Computed values

DFT (r2SCAN) predicts that a Zn atom (bonded to 3 O and 1 H; to 4 O without the defect; 1.77 Å from the defect) at an O vacancy holding one H (charge -1; as H on metal; the missing O was bonded to 1 Ga and 3 Zn; nearest metals Ga at 1.7 Å, Zn at 1.8 Å, Zn at 2.1 Å, Ga at 3.7 Å and In at 3.7 Å) in amorphous InGaZnO4 of low density (4.75 g/cm³) (remark: not checked against measurements; a learned potential made the glass; it may ionize in a larger cell; metals trap two of the electrons, and in HSE06 such forms are almost never as stable as charge +1; without the cell's charged background, about 0.2 eV higher per unit of positive charge; with the core hole its sign may differ) has a Zn 1s XPS binding energy shift (initial-state approximation) referenced to the mean of all Zn sites in the defect-free film of 0.48 eV and an initial-state zinc 1s core-electron binding energy minus that of the same atom without the defect of 0.76 eV.
DFT (r2SCAN) predicts that a Zn atom (bonded to 3 O and 1 H; to 4 O without the defect; 1.98 Å from the defect) at an O vacancy holding two H (charge +2; as one H on metal and a hydroxyl; the missing O was bonded to 1 In and 3 Zn; nearest metals Zn at 2.0 Å, Zn at 2.0 Å, In at 2.1 Å, Zn at 2.4 Å and Zn at 3.6 Å) in In-Ga-Zn oxide (amorphous, 1:1:2 metal atomic ratio) (remark: not checked against measurements; a learned potential made the glass; without the cell's charged background, about 0.2 eV higher per unit of positive charge; with the core hole its sign may differ) has a Zn 1s XPS binding energy shift (initial-state approximation) referenced to the mean of all Zn sites in the defect-free film of 1.16 eV and an initial-state zinc 1s core-electron binding energy minus that of the same atom without the defect of 1.06 eV.
DFT (r2SCAN) predicts that a Zn atom (bonded to 3 O; to 4 O without the defect; 1.92 Å from the defect) at an O vacancy (charge 0; the missing O was bonded to 1 In, 1 Ga and 2 Zn; nearest metals Ga at 1.7 Å, Zn at 1.9 Å, Zn at 2.0 Å, In at 2.9 Å and Ga at 3.2 Å) in In-Ga-Zn oxide (amorphous, 4:2:3 metal atomic ratio) (remark: not checked against measurements; a learned potential made the glass; with the core hole its sign may differ) has a Zn 1s XPS binding energy shift (initial-state approximation) referenced to the mean of all Zn sites in the defect-free film of 0.83 eV and an initial-state zinc 1s core-electron binding energy minus that of the same atom without the defect of 0.75 eV.
DFT (r2SCAN) predicts that a Zn atom (with a share of the trapped electrons; neighbours O at 1.92, 2.01 and 2.16 Å; nearest metal Ga at 2.39 Å; 2.51 Å from the defect) at interstitial H (charge -1; as a hydroxyl; nearest metals Ga at 2.4 Å, Zn at 2.5 Å, Zn at 2.5 Å, Zn at 2.6 Å and Zn at 3.0 Å) in amorphous gallium zinc oxide with an atomic Ga:Zn ratio of 1:5 (remark: not checked against measurements; a learned potential made the glass; it may ionize in a larger cell; metals trap two of the electrons, and in HSE06 such forms are almost never as stable as charge +1; includes a lasting rearrangement of the glass; without the cell's charged background, about 0.2 eV higher per unit of positive charge; with the core hole its sign may differ) has a Zn 1s XPS binding energy shift (initial-state approximation) referenced to the mean of all Zn sites in the defect-free film of 0.47 eV and an initial-state zinc 1s core-electron binding energy minus that of the same atom without the defect of 0.50 eV.
DFT (r2SCAN) gives a Zn atom (with a share of the trapped electrons; neighbours O at 1.93, 1.95 and 2.08 Å; nearest metal Zn at 2.44 Å; 1.69 Å from the defect) at an O vacancy holding one H (charge -1; as H on metal; the missing O was bonded to 4 Zn; nearest metals Zn at 1.3 Å, Zn at 1.7 Å, Zn at 1.7 Å, Zn at 2.8 Å and In at 3.3 Å) in amorphous indium zinc oxide with an atomic In:Zn ratio of 1:3 (remark: not checked against measurements; a learned potential made the glass; it may ionize in a larger cell; metals trap two of the electrons, and in HSE06 such forms are almost never as stable as charge +1; includes a lasting rearrangement of the glass; without the cell's charged background, about 0.2 eV higher per unit of positive charge; with the core hole its sign may differ) a Zn 1s XPS binding energy shift (initial-state approximation) referenced to the mean of all Zn sites in the defect-free film of 0.50 eV and an initial-state zinc 1s core-electron binding energy minus that of the same atom without the defect of 0.58 eV.
DFT (r2SCAN) predicts that a Zn atom (bonded to 4 O; 3.60 Å from the defect) at an O vacancy holding one H (charge -1; as H on metal; the missing O was bonded to 1 In, 2 Ga and 1 Zn; nearest metals Ga at 1.7 Å, Ga at 1.7 Å, Zn at 1.9 Å, In at 2.6 Å and Ga at 3.2 Å) in In-Ga-Zn oxide (amorphous, 1:3:6 metal atomic ratio) (remark: not checked against measurements; a learned potential made the glass; metals trap two of the electrons, and in HSE06 such forms are almost never as stable as charge +1; without the cell's charged background, about 0.2 eV higher per unit of positive charge; with the core hole its sign may differ) has a Zn 1s XPS binding energy shift (initial-state approximation) referenced to the mean of all Zn sites in the defect-free film of 0.54 eV and an initial-state zinc 1s core-electron binding energy minus that of the same atom without the defect of 0.31 eV.
DFT (r2SCAN) predicts that a Zn atom (bonded to 4 O; 1.99 Å from the defect) at an O vacancy (charge 0; the missing O was bonded to 1 In, 1 Ga and 2 Zn; nearest metals Ga at 1.7 Å, In at 1.9 Å, Zn at 2.0 Å, Zn at 2.6 Å and Ga at 2.8 Å) in amorphous In-Ga-Zn oxide (In:Ga:Zn = 2:1:3) (remark: not checked against measurements; a learned potential made the glass; it may ionize in a larger cell; with the core hole its sign may differ) has a Zn 1s XPS binding energy shift (initial-state approximation) referenced to the mean of all Zn sites in the defect-free film of 0.39 eV and an initial-state zinc 1s core-electron binding energy minus that of the same atom without the defect of 0.12 eV.